r2SCAN predicts that SnCaSiO5 [C2/c, #15] has a conduction-band effective mass of 0.45 m_0. PBE gives Pt2RhTa [Pmmn, #59] a V/N of 16 Å³ per atom. r²SCAN+rVV10 gives PtNa4H4 [I4/m, #87] a crystal density of 3.78 g/cc, a ΔE vs. competing phases of 77 meV per atom, a cohesive energy of the solid of 2.48 eV per atom and a Fermi-level density of states of 0.16 per eV per atom. HSE06 gives SrOsH8 [Ccce] a calculated minimum direct band gap of 4.85 eV. r2SCAN gives NiLiH2 [R-3m, #166] a V/N of 7 Å³ per atom. r2SCAN predicts that Cu4Li7Si4 [P-4m2, #115] has a V/N of 13 Å³ per atom. HSE06 gives HgSrTeS [Cmc2_1, #36] a calculated band gap of 1.3 eV. r2SCAN predicts that InYS2 [R-3m, #166] has a conduction-band effective mass of 1.01 m_0.